Computed values

Task: estimate the ωB97X-D3(BJ) result for gaseous TaF5⁻ (doublet, anion of: tantalum pentafluoride).
Answer: charge on the Ta atom from Hirshfeld population analysis (HPA) 0.60 e, Hirshfeld charge per F atom -0.33 e, Hirshfeld spin density on Ta 0.84 and unpaired spin population on each fluorine from Hirshfeld analysis 0.04

Q: What does ωB97X-D3(BJ) give for gaseous Ta(SiH3)Cl4⁻ (doublet, anion of: tetrachloro(silyl)tantalum)?
A: The charge on the Ta atom from Hirshfeld population analysis (HPA) is 0.34 e, the silyl group charge (Hirshfeld) is -0.25 e, the least positive Hirshfeld charge at a single Cl center is -0.32 e, the most positive chlorine Hirshfeld atomic charge is -0.23 e, the Hirshfeld spin density on Ta is 0.78 and the Hirshfeld spin on the silyl ligand is 0.04.

Q: What does ωB97X-D3(BJ) give for gaseous Ta(NEtMe) (name: (ethylmethylamido)tantalum)?
A: The charge on the Ta atom from Hirshfeld population analysis (HPA) is 0.07 e, the Hirshfeld charge on the NEtMe ligand is -0.07 e, the Hirshfeld spin density on Ta is 1.94 and the NEtMe spin population (Hirshfeld) is 0.06.

Task: estimate the ωB97X-D3(BJ) result for gaseous Ta(NtBu)(NEt2)⁺ (doublet, rearranged, cation of: (tert-butylimido)(diethylamido)tantalum).
Answer: charge on the Ta atom from Hirshfeld population analysis (HPA) 0.77 e and Hirshfeld spin density on Ta 0.98